Compound; Symmetry; Case; Theory; Remark; Result
gas-phase dissociative ionization e⁻ + MoO(Me-amd) → MoO + Me-amd⁺ (rearranged) + 2 e⁻; -; Me-amd: N,N'-dimethylacetamidinato; B2GP-PLYP-D3(BJ)//ωB97X-D3(BJ); not checked against measurements; thermochemical threshold Eth(0 K) 12.92 eV
gas-phase reaction Mo(EtCp)(CO)2(NO) + NH3 → Mo(NH2)(CO)2(NO) + EtCpH; -; -; transition-state theory on PBE0-D3(BJ); "not checked against measurements; the saddle lies below the separated products; the barrier from the reactants' complex may be much higher"; "log10 of the effective first-order rate constant in s⁻¹ for 100 Pa of coreactant at 200 °C -15.2; log10 of the effective first-order rate constant in s⁻¹ for 100 Pa of coreactant at 300 °C -12.1; log10 of the effective first-order rate constant in s⁻¹ for 100 Pa of coreactant at 400 °C -10.0"
dissociative electron attachment to gas-phase CH2FCHF2 yielding F⁻ and CHF2CH2; -; parent molecule: 1,1,2-trifluoroethane; r2SCAN-D4//ωB97X-D3(BJ); not checked against measurements; thermochemical threshold Eth(0 K) 1.27 eV
hcp elemental magnesium; P6_3/mmc; structure optimized with r2SCAN; r2SCAN + Boltzmann transport with a constant mean free path; not checked against measurements; "orbital MR (B ⊥ I, Bλ = 100 T nm, three-axis average) 3.0 %; orbital MR (B ⊥ I, Bλ = 1000 T nm, three-axis average) 69 %; longitudinal orbital MR (three-axis average, field × mean free path = 100 T nm) 1.2 %; longitudinal orbital MR (three-axis average, field × mean free path = 1000 T nm) 27 %"
the gas-phase dissociation SiH(OH)3⁺ → Si(OH)3 + H⁺; -; -; ωB97M-V//ωB97X-D3(BJ); not checked against measurements; fragmentation energy at 0 K 6.98 eV
ClF3 adsorbed on bare W(110); -; coverage 0.88 per nm², reacted: split into Cl (on W) and 3 × F (on W), 3 Cl-F bonds opened; r2SCAN+rVV10; -; "Σq_Bader over the original adsorbate atoms -2.84 e; change in work function on adsorption (ΔΦ) -0.14 eV"
cadmium(II) telluride; F-43m; intrinsic SF on (111), short repeat cell; r2SCAN; this method missed its lab check on alloys; planar fault energy 9.0 mJ/m²
*CH2C → *CHC + *H on Mo5Si3(110) (Si-terminated); -; -; r2SCAN+rVV10//rev-vdW-DF2; not checked against measurements; energy of reaction with all species adsorbed separately 0.34 eV
indium gallium zinc oxide; P2/m; zinc vacancy, Ga and Zn ordered in rows, charge -1, spin 1/2, about Cs symmetry, nucleus: Ga with 5 O at 1.85 to 2.18 Å, 4.46 Å from the atom with the most spin, mean of 2 alike; HSE06; "this charge is never the stable one; the isotropic part lacks core polarization"; "smallest-magnitude principal value of the ⁶⁹Ga hyperfine tensor -5.68 MHz; ⁶⁹Ga principal hyperfine coupling constant (second largest in magnitude) -6.76 MHz; ⁶⁹Ga A-tensor eigenvalue of largest magnitude -6.97 MHz"
Si–O bond cleavage in Si(OH)2F-OSiH3 (a cluster model of SiO2) by OH⁻ in aqueous solution; -; associative attack at 1 molar etchant, with 3 more water molecules included explicitly; LC-ωPBE-D3(BJ)/SMD//B3LYP-D4; this method missed its lab check; "free energy of activation ΔG_act (25 °C, max. rise from reactants or any prior minimum) 55.2 kJ mol⁻¹; log10 of the reaction rate per bond in 1/s from the Eyring equation at 25 °C with 1 M etchant 3.1"
gaseous IrCp(C2H4)2; -; name: (cyclopentadienyl)bis(ethylene)iridium; B2GP-PLYP-D3(BJ)//ωB97X-D3(BJ); not checked against measurements; "VIE 7.54 eV; adiabatic ionization potential 7.08 eV"
model ruthenium native oxide, disordered RuO2 on Ru(0001), OH density 3.8 per nm²; -; reaction aniline → NHPh* + H* (by N-H scission), 1.57 nm² supercell, gas pressure 10 Pa; transition-state theory on r2SCAN+rVV10; "this method missed its lab check on sticking probabilities; one patch of a glass that a learned potential made; the product can fall back, so it assumes a further step that takes 1 s; with estimated vibrations"; "common logarithm of the net per-site reaction rate in s⁻¹ at 150 °C, competition from other reactions ignored -10.1; common logarithm of the net per-site reaction rate in s⁻¹ at 250 °C, competition from other reactions ignored -8.0; common logarithm of the net per-site reaction rate in s⁻¹ at 350 °C, competition from other reactions ignored -6.7; common logarithm of the net per-site reaction rate in s⁻¹ at 450 °C, competition from other reactions ignored -7.2"
an O vacancy holding two H in amorphous In-Zn oxide (In:Zn = 5:1); -; mean over sites, Fermi level at the conduction band minimum, against ½O2 and ½H2; HSE06 (relaxed in HSE06); "a learned potential made the glass; not checked against measurements"; "energy required to form the defect in charge state +2 1.25 eV; energy required to form the defect in charge state 0 3.59 eV"
vapor-phase ligand metathesis of NbCl5 with Zn(C2H5)2 giving Nb(C2H5)Cl4 and Zn(C2H5)Cl; -; -; PW6B95-D3(BJ)//ωB97X-D3(BJ); not checked against measurements; ΔH_rxn at 298 K -58.8 kJ mol⁻¹
one Sb atom on free-standing pristine monolayer 1T-SnS2; -; where it lands; r2SCAN+rVV10; the spin state depends on the k-mesh; "Hirshfeld atomic spin moment, Sb 0.47 μ_B; net spin moment 1 μ_B"
H-terminated Si0.5Ge0.5(100)-(2×1) (one H per dimer atom); -; "surface Si atom (bonded to H and 2 Ge, and to F of the adsorbate; 0.1 Å above the adsorbate-free surface's top heavy atom) beside reacted XeF2 (split into Xe (with no bond to the surface), F (on Si) and F (on Ge)), surface coverage 0.82 nm⁻²"; HSE06 ΔSCF on r2SCAN+rVV10 geometries; "its lab check passed, but had no case like this; one random arrangement of the alloy; other products may be lower"; "Si 2p3/2 BE (vs. E_vac of the adsorbate-free surface, one-point calibration to experiment) 105.37 eV; binding energy offset of the silicon 2p3/2 photoemission peak from the substrate's own peak 1.37 eV"
cleavage of the BH2–H2O bond in gas-phase BH2(OH2); -; -; CCSD(T)//ωB97X-D3(BJ); "not checked against measurements; the neutral has a lower form"; 0 K bond dissociation energy 0.53 eV
sinoite (disilicon dinitride oxide); -; nitrogen vacancy, M_tot = 1 μ_B at q = 0, M_tot = 0 μ_B at q = -1; r2SCAN + one-dimensional multiphonon theory with HSE06 coupling; "the same atoms are lower as another defect; other routes probably dominate; such values missed their lab check badly, and real capture can be far faster"; direct multiphonon-emission cross section for valence-band hole capture at room temperature, q = -1 5.7e-19 cm²
iridium(IV) oxide; P4_2/mnm; oxygen-site ruthenium; optB86b-vdW on r2SCAN geometries; not checked against measurements; heat of solution of ruthenium (references: bulk Ru, O2) 6.64 eV
α-quartz silicon(IV) oxide; P3_221; copper in an interstitial position, charge +2, spin 1/2, about C1 symmetry, nucleus: Cu with 4 O at 1.89 to 2.26 Å, part of the defect and with the most spin; DD-PBE0 on HSE06 geometries; -; Voronoi spin population of the atom 0.853 electrons
clean molybdenum (110) surface; -; "reaction Mo(PhEt)2 → C16H19Mo* + H* (by C-H scission; Mo(PhEt)2 = bis(ethylbenzene)molybdenum) at a full inhibitor layer of aniline (bound by aniline → C6H6N* + ½ H2; 2.6 per nm²), 1.54 nm² supercell, gas pressure 10 Pa"; transition-state theory on optB88-vdW//r2SCAN+rVV10; "not checked against measurements; a spectator ligand has slipped on or left its metal; an unconfirmed saddle; the inhibitors move aside, over an unknown barrier; with estimated vibrations"; "activation energy for reaction out of the adsorbed state from the Arrhenius equation at 250 °C 2.16 eV; log10 of the rate constant from the adsorbed state in s⁻¹ at 250 °C -8.4"
CH2CO adsorbed on Co(0001); -; -; rev-vdW-DF2; this method missed its lab check on binding energies; "harmonic ΔG_ads at 200 °C, 10 Pa -0.14 eV; harmonic ΔG_ads at 300 °C, 10 Pa 0.13 eV; harmonic ΔG_ads at 400 °C, 10 Pa 0.39 eV"
dissociative electron capture by gaseous BFBr2 to give BFBr⁻ and atomic bromine; -; -; B2GP-PLYP-D3(BJ)//ωB97X-D3(BJ); not checked against measurements; thermochemical threshold Eth(0 K) 2.70 eV
the reaction Ta(C2H5)(CH3)3Cl* + H* → Ta(CH3)3Cl* + C2H6* on Al-terminated Al3Ta(110); -; -; harmonic transition-state theory on rev-vdW-DF2; "this method missed its lab check on barriers; a lower minimum lies just before the saddle; only an estimate, as no saddle converged"; "log10 k_fwd (s⁻¹ per site, unit coverages) at 200 °C 7.5; log10 k_fwd (s⁻¹ per site, unit coverages) at 300 °C 8.6; log10 k_fwd (s⁻¹ per site, unit coverages) at 400 °C 9.4"